First-principles data

| formula | case | theory | remark | molecular adsorption energy (negative if bound) [eV] |
|---|---|---|---|---|
| methyl-terminated amorphous SiO2 with residual OH (2.8 Si-CH3 and 1.4 OH per nm²), a model of SiOCH | trichloro(propyl)silane adsorbed, supercell area of 1.45 nm² | rev-vdW-DF2//r²SCAN+rVV10 | not checked against measurements; one patch of a glass that a learned potential made; the slab may have a lower form | -0.63 |